LiY2Pd2 (space group P4/mbm) | a learned potential, quasi-harmonic to first order, on a structure that the potential relaxed and DFT didn't | MLIP-predicted c-axis CTE at 300 K: 2.2 10⁻⁶/K
hafnium disulphide (HfS2) (space group P42/mnm) | r²SCAN+rVV10 | density ρ: 5.99 g cm⁻³ | formation energy with respect to competing phases: 106 meV atom⁻¹ | cohesive energy: 5.98 eV/atom; vs experimental value: HfS2 (P-3m1): density = 6.18 g/cm³ (pycnometry)
LiMgGa4 (space group P-6m2) | PBEsol, fully quasi-harmonic | direction-averaged CLTE (PBEsol, full QHA, T = 300 K): 24.0 10⁻⁶/K
8H-ZnS (space group P63mc) | DFT-r2SCAN | formation energy per atom: -1.0 eV/atom; vs experimental value: ZnS (phase not stated): formation enthalpy = -206 kJ/mol (298 K)
MgCuGe (space group P4/nmm) | anisotropic Eliashberg theory in r²SCAN | superconducting transition temperature from anisotropic Eliashberg theory with the r2SCAN functional: 0.0 K
CaMgGaP2 (space group R-3m) | r²SCAN+rVV10 with independent particles and r²SCAN+rVV10's gap | IPA optical dielectric constant: 9.75 | polarization anisotropy of the absorption onset: 0.88 eV
K3Ta3O6(BO3)2 (space group P-62m) | DFT-r2SCAN | electronic dielectric constant: 3.87 | lowest optical phonon frequency: 52 cm^-1 | maximum phonon frequency ω_max at Γ (with NAC): 1417 cm^-1 | largest principal refractive index: 2.00 | largest principal Born effective charge of Ta: 8.81 e
Lu3Ir2O2 (space group I4/mmm) | a learned potential, which relaxed it where DFT didn't | volume V from ML-potential-only geometry optimization: 16.78 Å³ per atom | ML-potential formation energy at its own relaxed geometry: -1.944 eV/atom | ML-predicted energy above hull at the ML-relaxed geometry: 449 meV atom⁻¹
CuNbTe2 (space group P21/m) | r²SCAN+rVV10 | net magnetization: 0.0 μB per atom
NiCuSb2 (space group P-3m1) | phonons alone in r²SCAN, at 300 K | r2SCAN electron mean free path at 300 K: 13.4 nm
rhombohedral caesium germanium chloride | DFT-HSE06 | calculated bandgap: 2.4 eV
KLaSe3 (space group Pmmn) | r²SCAN+rVV10 | density ρ: 4.63 g cm⁻³ | formation energy with respect to competing phases: 37 meV atom⁻¹ | cohesive energy: 4.31 eV/atom
ThSiS (space group I4/mmm) | DFT-r2SCAN | α_sol (flat surface): 53 % | visible light transmittance of a film 200 nm thick: 0.0 % | ratio of the two largest principal plasma energies (smaller/larger): 1
Sc4CI5 (space group C2/m) | r²SCAN+rVV10 | current spin polarization P (majority minus minority): 0.0 % | √⟨v_F²⟩: 2.17 10⁵ m/s | smallest unscreened plasma frequency for any polarisation direction: 0.31 eV | ρλ: 52.3 10⁻¹⁶ Ω m² | ρλ along the best axis: 23.0 10⁻¹⁶ Ω m² | ρ × λ (worst-case axis): 585.8 10⁻¹⁶ Ω m²
LiSbSe2 (space group C2/c) | r²SCAN+rVV10 | net magnetization: 0.0 μB per atom
LiSr2IrH6 (space group Fm-3m) | DFT-r2SCAN | formation energy per atom: -0.5 eV/atom